When NdCsS2 (R-3m) is calculated with PBEsol+U, the magnetic moment is 0.8 μ_B/atom.

When CuSrLiF6 (P312) (uniaxial [1-100] strain of +0.75%) is calculated with DFT-PBEsol, the magnetic moment is 0.2 μ_B/atom.

We ran DFT (LDA) on Al2CuCo (P4/mmm) and found that its magnetic moment is 0.0 μ_B/atom.

When YNi2Al3 (P6/mmm) (on the lattice of YPd2Al3) is calculated with DFT-PBEsol, the magnetic moment is 0.0 μ_B/atom.

When MoZn4 (Im-3m) is calculated with DFT-PBEsol, the magnetic moment is 0.3 μ_B/atom.

We ran LDA+SOC on NiPt5Fe2 (I4/mmm) and found that its magnetic moment is 1.1 μ_B/atom.

We ran PBEsol+SOC on PtGdMgGe2 (I-4m2) and found that its magnetic moment is 1.4 μ_B/atom.

We ran PBE0 on CrBa2SbO6 (Fm-3m) (+1.5% isotropic strain within the (111) plane) and found that its magnetic moment is 0.3 μ_B/atom.

When Nb2Cu3O8 (P-1) is calculated with rVV10 (remark: not the ground state), the magnetic moment is 0.1 μ_B/atom.

When SnMnSr (P4/nmm) is calculated with DFT-HSE06 (remark: not the ground state), the magnetic moment is 1.6 μ_B/atom.

We ran DFT (LDA) on NiFeF6 (R-3) and found that its magnetic moment is 0.2 μ_B/atom.

We ran mBJ on MnLaSbO6 (P312) (-2% isotropic strain within the (10-10) plane) and found that its magnetic moment is 0.3 μ_B/atom.

When Fe2CoIr6 (P-31m) is calculated with TM, the magnetic moment is 0.8 μ_B/atom.

When Lu5Co4Cu (P4/mmm) is calculated with WC, the magnetic moment is 0.1 μ_B/atom.

We ran DFT-PBEsol on MoSrF6 (C2/m) (+0.75% isotropic strain within the (100) plane) and found that its magnetic moment is 0.2 μ_B/atom.

We ran rVV10 on MoV3S5Se3 (P3m1) and found that its magnetic moment is 0.2 μ_B/atom.

When MgRuSn2O6 (C2/m) is calculated with DFT-PBEsol, the magnetic moment is 0.1 μ_B/atom.

When RuRb2ClBr5 (I4mm) is calculated with DFT-r2SCAN, the magnetic moment is 0.2 μ_B/atom.

We ran DFT-PBEsol on Cr2Ba2OSe2F2 (I4/mmm) (remark: not the ground state) and found that its magnetic moment is 0.8 μ_B/atom.

When NiCN2 (P-6m2) (at a pressure of 4 GPa) is calculated with DFT-r2SCAN, the magnetic moment is 0.0 μ_B/atom.

We ran HSE12 on NaNdSe2 (R-3m) and found that its magnetic moment is 0.8 μ_B/atom.

We ran HSE12 on AlCoRu (Cmcm) (biaxially strained by +1.6% in the (001) plane, cell otherwise fixed) and found that its magnetic moment is 1.0 μ_B/atom.

We ran vdW-DF-cx on RhHgF6 (R-3) and found that its magnetic moment is 0.1 μ_B/atom.

When Fe2Si (P-3m1) (+2.25% shear deformation between [0001] and [11-20]) is calculated with LDA (VWN), the magnetic moment is 0.7 μ_B/atom.

When Mn3Co4Sn (I4/mmm) is calculated with DFT-HSE06, the magnetic moment is 2.3 μ_B/atom.

We ran DFT-HSE06 on Sr2EuAl (P4mm) and found that its magnetic moment is 1.8 μ_B/atom.

We ran N12 on V3O4 (I4/mmm) (with the lattice vectors of Ti3O4) (remark: doubtful) and found that its magnetic moment is 0.2 μ_B/atom.

When NiO (R-3m) is calculated with PBEsol+SOC, the magnetic moment is 0.0 μ_B/atom.

We ran DFT (LDA) on Pd3FeZn2 (P4/mmm) (on the lattice of Pd3FeCu2) and found that its magnetic moment is 0.5 μ_B/atom.

When VMoSe4 (P-6m2) is calculated with DFT-r2SCAN, the magnetic moment is 0.2 μ_B/atom.

We ran DFT (LDA) on Ir3CoNb2 (R-3m) and found that its magnetic moment is 0.0 μ_B/atom.

When AuFe4Sc (F-43m) is calculated with DFT-HSE06, the magnetic moment is 1.7 μ_B/atom.